First-principles data

With DFT-r2SCAN, we obtain for orthorhombic Mg8PdPt2 in Immm an average volume per atom of 18.2 Å³ per atom.
With DFT-r2SCAN, we obtain for tetragonal RuPd2Al3 in P4/mmm an average volume per atom of 13.8 Å³ per atom.
Calculations on monoclinic Li3CeTh2Te6 in C2/m with r2SCAN+rVV10 yield an average volume per atom of 29.6 Å³ per atom.
With r2SCAN+rVV10, we obtain for orthorhombic NaAg2Br4 in Imma an average volume per atom of 25.2 Å³ per atom.
With DFT-r2SCAN, we obtain for monoclinic Bi2RhS4 in C2/m an average volume per atom of 22.6 Å³ per atom.
Calculations on orthorhombic C3H7NS in P212121 with r2SCAN+rVV10 yield an average volume per atom of 9.6 Å³ per atom.
With DFT-r2SCAN, we obtain for triclinic Eu2CuGe4O12 in P-1 an average volume per atom of 13.6 Å³ per atom.
Calculations on rhombohedral HfH2Se in R3m with DFT-r2SCAN yield an average volume per atom of 12.0 Å³ per atom.
With DFT-r2SCAN, we obtain for tetragonal Mg5RhPt4 in P4/mmm an average volume per atom of 15.2 Å³ per atom.
With DFT-r2SCAN, we obtain for monoclinic Sc4Zr2Sn3N3 in C2/c an average volume per atom of 17.1 Å³ per atom.
Calculations on tetragonal GdFeCoSi2 in I-4m2 with DFT-r2SCAN yield an average volume per atom of 14.9 Å³ per atom.
With DFT-r2SCAN, we obtain for hexagonal CaPd3Si2 in P6/mmm an average volume per atom of 17.0 Å³ per atom.
Calculations on PdPt2Ag in R-3m with DFT-r2SCAN yield an average volume per atom of 15.6 Å³ per atom.
With DFT-r2SCAN, we obtain for Mg8Ir2Zn in C2/m an average volume per atom of 18.1 Å³ per atom.
Calculations on tetragonal FePt4CuGa2 in P4/mmm with DFT-r2SCAN yield an average volume per atom of 14.2 Å³ per atom.
With DFT-r2SCAN, we obtain for monoclinic La4CoAg in P21/m an average volume per atom of 29.6 Å³ per atom.
Calculations on monoclinic Na3V(BO3)(PO4) in P21/m with r2SCAN+U yield an average volume per atom of 11.6 Å³ per atom.
Calculations on rhombohedral SrCa2Zn2In2 in R-3m with DFT-r2SCAN yield an average volume per atom of 28.3 Å³ per atom.
Calculations on orthorhombic Sc2TiNiCu2Al3 in Amm2 with DFT-r2SCAN yield an average volume per atom of 15.6 Å³ per atom.
With r2SCAN+rVV10, we obtain for IrTe8I5 in P-1 an average volume per atom of 35.9 Å³ per atom.
Calculations on tetragonal PrNdCu2O2S2 in P4mm with DFT-r2SCAN yield an average volume per atom of 16.5 Å³ per atom.
Calculations on tetragonal Ag5AuF8 in I-4 with DFT-r2SCAN yield an average volume per atom of 14.1 Å³ per atom.
With r2SCAN+U, we obtain for monoclinic Na3Cr3MoO8 in C2/m an average volume per atom of 11.2 Å³ per atom.
Calculations on trigonal Hf3NbSn2C2 in P3m1 with DFT-r2SCAN yield an average volume per atom of 16.9 Å³ per atom.